First-principles data

According to B3LYP-D4/C-PCM with 12 explicit outer waters, [VOF3(OH)]2- in aqueous media (trigonal bipyramidal, doublet) has a d_avg(V–F) of 1.939 angstrom, an average vanadium–oxo bond length of 1.603 angstrom, a mean V–OH bond distance of 1.911 angstrom, a count of donated hydrogen bonds to outer-sphere water of 1 and a n_HB accepted from outer-shell waters of 8.